{"formula": "ZnPd8P2", "sg": "#12", "xc": "r²SCAN", "interband imaginary permittivity ε″ at 0.5 eV": 90, "interband imaginary permittivity ε″ at 0.75 eV": 55, "interband imaginary permittivity ε″ at 1 eV": 36, "interband imaginary permittivity ε″ at 1.25 eV": 27, "interband imaginary permittivity ε″ at 1.5 eV": 23, "interband imaginary permittivity ε″ at 2 eV": 17}
{"formula": "PdNi5S8", "sg": "#216", "xc": "r²SCAN", "interband imaginary permittivity ε″ at 3 eV": 11, "interband imaginary permittivity ε″ at 5 eV": 4.0}
{"formula": "Zn2Ca2SrSi2", "sg": "#166", "xc": "r²SCAN+rVV10", "interband imaginary permittivity ε″ at 0.5 eV": 33, "interband imaginary permittivity ε″ at 0.75 eV": 25, "interband imaginary permittivity ε″ at 1 eV": 10, "interband imaginary permittivity ε″ at 1.25 eV": 12, "interband imaginary permittivity ε″ at 1.5 eV": 16, "interband imaginary permittivity ε″ at 2 eV": 13}
{"formula": "YAu4Zn2Al", "sg": "R-3m", "xc": "r²SCAN", "interband imaginary permittivity ε″ at 0.5 eV": 69, "interband imaginary permittivity ε″ at 0.75 eV": 62, "interband imaginary permittivity ε″ at 1 eV": 46, "interband imaginary permittivity ε″ at 1.25 eV": 37, "interband imaginary permittivity ε″ at 1.5 eV": 23, "interband imaginary permittivity ε″ at 2 eV": 15}
{"formula": "Rh2MgSc", "sg": "#225", "xc": "r²SCAN", "interband imaginary permittivity ε″ at 0.5 eV": 14, "interband imaginary permittivity ε″ at 0.75 eV": 57, "interband imaginary permittivity ε″ at 1 eV": 22, "interband imaginary permittivity ε″ at 1.25 eV": 20, "interband imaginary permittivity ε″ at 1.5 eV": 22, "interband imaginary permittivity ε″ at 2 eV": 11}
{"formula": "AuCu6Ge", "sg": "#187", "xc": "r²SCAN", "interband imaginary permittivity ε″ at 0.5 eV": 124, "interband imaginary permittivity ε″ at 0.75 eV": 95, "interband imaginary permittivity ε″ at 1 eV": 57, "interband imaginary permittivity ε″ at 1.25 eV": 42, "interband imaginary permittivity ε″ at 1.5 eV": 23, "interband imaginary permittivity ε″ at 2 eV": 13}
{"formula": "Mg5Sc", "sg": "#123", "xc": "r²SCAN", "interband imaginary permittivity ε″ at 0.5 eV": 55, "interband imaginary permittivity ε″ at 0.75 eV": 53, "interband imaginary permittivity ε″ at 1 eV": 66, "interband imaginary permittivity ε″ at 1.25 eV": 56, "interband imaginary permittivity ε″ at 1.5 eV": 39, "interband imaginary permittivity ε″ at 2 eV": 21}
{"formula": "Sn4In6Sr", "sg": "#187", "xc": "r²SCAN", "interband imaginary permittivity ε″ at 0.5 eV": 129, "interband imaginary permittivity ε″ at 0.75 eV": 104, "interband imaginary permittivity ε″ at 1 eV": 61, "interband imaginary permittivity ε″ at 1.25 eV": 53, "interband imaginary permittivity ε″ at 1.5 eV": 42, "interband imaginary permittivity ε″ at 2 eV": 25}
{"formula": "CuPd3Mg4", "sg": "#166", "xc": "r²SCAN", "interband imaginary permittivity ε″ at 3 eV": 6.6, "interband imaginary permittivity ε″ at 5 eV": 3.4}
{"formula": "SnGa3Ca4", "sg": "#25", "xc": "r²SCAN", "interband imaginary permittivity ε″ at 0.5 eV": 19, "interband imaginary permittivity ε″ at 0.75 eV": 14, "interband imaginary permittivity ε″ at 1 eV": 15, "interband imaginary permittivity ε″ at 1.25 eV": 20, "interband imaginary permittivity ε″ at 1.5 eV": 17, "interband imaginary permittivity ε″ at 2 eV": 17}
{"formula": "PdIn4", "sg": "P4/mmm", "xc": "r²SCAN", "interband imaginary permittivity ε″ at 3 eV": 5.8, "interband imaginary permittivity ε″ at 5 eV": 3.9}
{"formula": "PuB6", "sg": "Pm-3m", "xc": "r²SCAN", "interband imaginary permittivity ε″ at 3 eV": 7.0, "interband imaginary permittivity ε″ at 5 eV": 8.9}